Computed values

PBEsol predicts that tetragonal Cu2Cs3I [#123] has a lowest zone-centre optic mode frequency (negative when imaginary) of 19.54 cm⁻¹.

WC predicts that trigonal Ca2SrN2 [#164] has a lowest zone-centre optic mode frequency (negative when imaginary) of 93.69 cm⁻¹.

MACE-MPA-0 (machine-learned potential) predicts that cubic Ir3Si [#225] has a lowest zone-centre optic mode frequency (negative when imaginary) of -94.14 cm⁻¹.

PET-OMat-S (machine-learned potential) predicts that monoclinic Ag3Au2Ni4 [#12] has a lowest zone-centre optic mode frequency (negative when imaginary) of 57.68 cm⁻¹.

r²SCAN gives monoclinic rubidium hydroselenide (RbHSe) [#11] a lowest zone-centre optic mode frequency (negative when imaginary) of 29.55 cm⁻¹.

SevenNet-0 (machine-learned potential) predicts that Pb2Hg3SeTe4 [Immm] has a lowest zone-centre optic mode frequency (negative when imaginary) of -60.31 cm⁻¹.

SG4 gives MgCdHgTe3 [C2221] a lowest zone-centre optic mode frequency (negative when imaginary) of 17.67 cm⁻¹.

PET-OMat-S (machine-learned potential) predicts that Np2Rh2Al [P4/mbm] has a lowest zone-centre optic mode frequency (negative when imaginary) of 47.94 cm⁻¹.